Task: estimate the r²SCAN result for sodium arsenide (P63/mmc).
Answer: D_calc 2.42 g/cc, energy relative to the most stable decomposition products -243 meV atom⁻¹ and cohesive energy per atom 2.08 eV per atom
As measured, it has a density of 2.37 g/cm³ (X-ray density).

Q: What does r²SCAN+rVV10 give for a (100)-oriented surface of cesium thallium tin sulfide (CsTl3Sn4S6) (P21)?
A: The E_vac − E_VBM is 4.49 eV.

Q: What does r²SCAN+rVV10 give for Cs2Tl2NiSn2Te9 (Fmmm)?
A: The magnetization M is 0.00 μB/atom.

Q: What does HSE06 give for lead lanthanum tin sulfide (PbLa4SnS8) (I-4) (carriers: electrons)?
A: The HSE06 electron effective mass along the lightest direction is 0.31 mₑ, the me* (HSE06, heaviest direction) is 0.96 mₑ, the m*_DOS,e (HSE06) is 0.95 mₑ, the assured electron density-of-states effective mass (HSE06) is 0.95 mₑ, the electron Fermi-surface complexity factor calculated with the HSE06 hybrid functional is 2.2 and the assured electron Fermi-surface complexity factor Nv*K* at the HSE06 level is 2.2.

Q: What does r²SCAN give for the (010) surface of W2IrB6 (Cmcm)?
A: The specific surface energy is 2.89 J/m^2.

Q: What does Boltzmann equation in PET-MAD, on a structure that the potential relaxed and DFT didn't give for silver copper scandium selenide (AgCu2Sc3Se6) (P31m) (temperature: 300)?
A: The proportion of lattice thermal conductivity due to interband phonon tunnelling at 300 K (Boltzmann transport, machine-learned interatomic potential) is 23.00 %, the τ_4ph⁻¹/τ_tot⁻¹ for heat-carrying phonons at T = 300 K (machine-learned potential, Boltzmann equation) is 10.0 %, the phonon MFP at 50% of cumulative κL at 300 K from the Boltzmann transport equation with an MLIP is 19.6 nm, the BTE-calculated a-axis lattice thermal conductivity κL at T = 300 K using a machine learning potential (MLP) is 1.16 W/mK, the κL along b at 300 K (BTE, MLIP) is 1.16 W/mK and the c-axis lattice thermal conductivity at 300 K from the Boltzmann transport equation with a machine-learned potential is 0.78 W/mK.

Task: estimate the r²SCAN result for Al3CrZr24N32 (Pm-3m) (wavelength: 555, thickness: 200).
Answer: absolute reflectance anisotropy between polarizations at 555 nm 0 points

Q: What does r²SCAN+U give for sodium lead nickel oxide (Na2PbNiO4) (C2/m)?
A: The magnetization M is 0.08 μB/atom.

Task: estimate the r²SCAN result for zinc beryllium oxide (ZnBe26O27) (F-43m).
Answer: ΔHf -2.90 eV per atom

Task: estimate the HSE06 result for cesium indium antimonide (Cs3InSb2) (C2/m).
Answer: calculated bandgap 1.36 eV

Q: What does r²SCAN+rVV10 give for sodium zinc phosphide (Na4ZnP2) (R-3m)?
A: The mean atomic volume is 24.5 Å³/atom.

Task: estimate the derived from displacements and Berry phases for the dielectric response (r²SCAN+U) result for LiNbO3-type FeScO3 (R3c).
Answer: average frequency of the IR-active modes 319 cm-1